First-principles data

FeNiB (iron nickel boride) (space group Ima2), (010)-oriented surface, thickness t = 5.0 Å | MACE-MPA-0 (machine-learned potential) | E_surf 2.93 J/m²
Ga6P3Sb2As (space group C2) | r²SCAN | separation of the closest pair of atoms 2.391 Å
FeCSe3 (space group R-3c), B substituting for C, 1 in 6 | PBEsol | average DOS within approximately ±0.4 eV of the Fermi level 0.553 states/eV per atom | spin polarization ratio near the Fermi energy 12.11 % | M_tot per cell 8.341 μ_B | largest on-site spin moment 1.382 μ_B
intermetallic PdPt3 (space group Pm-3m) | PBEsol (remark: doubtful) | average DOS within approximately ±0.4 eV of the Fermi level 1.506 states/eV per atom | alloy formation energy referenced to the Fm-3m phases of platinum and palladium -21.96 meV atom⁻¹
K2Ag8Te3Se3 (space group Pmm2), Rb substituting for K (19-fold site), 1 in 4 | WC (remark: doubtful: it includes the strain energy of another functional's geometry) | substitution energy E_sub -0.05 eV
SnSiO4 (space group Cmmm), (010) surface, 12.9 Å film | MS2 (remark: doubtful: it includes the strain energy of another functional's geometry) | E_surf 1.36 J/m²
intermetallic Li2MgCd(110) slab (space group Fm-3m), thickness t = 9.5 Å | PBE | computed bandgap 0.00 eV
intermetallic NiAgIn4 (space group I422) | MACE-MPA-0 (machine-learned potential) | Voigt–Reuss–Hill shear modulus 16.22 GPa | Young's modulus (Voigt–Reuss–Hill average) 44.58 GPa | elastic stiffness coefficient c11 90.81 GPa | elastic stiffness coefficient c12 51.93 GPa | elastic stiffness coefficient c13 41.65 GPa | elastic stiffness coefficient c33 81.36 GPa
anti-rutile dititanium nitride | LDA | average DOS within approximately ±0.4 eV of the Fermi level 0.527 states/eV per atom
CdHgSeTe(11-20) slab (space group R3m), thickness t = 4.5 Å | r²SCAN | conduction band minimum below the vacuum level 3.73 eV
InAlGa4As6 (indium aluminum gallium arsenide) (space group P3m1) | PET-MAD-S 1.6+D3(BJ) (machine-learned potential) | formation energy -0.43 eV/atom
La2YLuO6 (lanthanum yttrium lutetium oxide) (space group Cm), (010)-oriented surface, thickness t = 3.8 Å | PBE | E_surf 0.85 J/m²
W2MoS3Se3, I_Se defect (site 3 of 3) in a sheet, I doping level: 11.1% | PBE0@PBE (remark: doubtful) | E_vac − E_VBM 4.69 eV
PbCdTe2 (lead cadmium telluride) (space group R-3m) | SevenNet-0 (machine-learned potential) | Voigt–Reuss–Hill shear modulus 12.49 GPa | Young's modulus (Voigt–Reuss–Hill average) 33.90 GPa | elastic stiffness coefficient c11 54.01 GPa | elastic stiffness coefficient c12 33.49 GPa | elastic stiffness coefficient c13 31.36 GPa | elastic stiffness coefficient c33 55.71 GPa
La2SO6 (space group C2/c) | PBE (remark: doubtful: it includes the strain energy of another functional's geometry) | formation energy -2.64 eV/atom
Hf2Ti2CN3 (space group R-3m), neutral Ti-on-Hf antisite, 32-atom cell | optB88-vdW | average DOS within approximately ±0.4 eV of the Fermi level 0.322 states/eV per atom
Cd2STe (space group P3m1), Mn_Cd defect (next to 3 S and 1 Te), +3% biaxial strain in the (0001) plane (indexed on the ordered cell), 1 in 18 | PBEsol | substitution energy E_sub 0.78 eV
MgZnAl4O8 (magnesium zinc aluminum oxide) (space group F-43m), V_O^0 defect (next to 3 Al and 1 Mg), supercell size: 28 atoms, reference: pure elements | WC (remark: doubtful: it includes the strain energy of another functional's geometry) | formation energy 6.81 eV
Ga3Al2Sb5 (space group R3m), (11-20) surface, 6.5 Å film | PET-OMat-S+D3(BJ) (machine-learned potential) | E_surf 0.71 J/m²
Fe3CoB2 (space group Fmm2) | MACE-MPA-0 (machine-learned potential) | bulk modulus B 233 GPa
AgAuSSe(11-20) slab (space group R3m), thickness t = 8.0 Å | rSCAN | average DOS within approximately ±0.2 eV of the Fermi level 0.501 states/eV per atom
intermetallic CaPt5 (space group P6/mmm) | revPBE | formation energy -0.54 eV/atom
Ge2SiC(100) slab (space group Pmn21), thickness t = 7.7 Å | r²SCAN+SOC | workfunction 4.78 eV
hexagonal FeSe (space group P63/mmc) | r²SCAN | average DOS within approximately ±0.4 eV of the Fermi level 1.067 states/eV per atom | spin polarization ratio near the Fermi energy -45.90 % | largest on-site spin moment 2.863 μ_B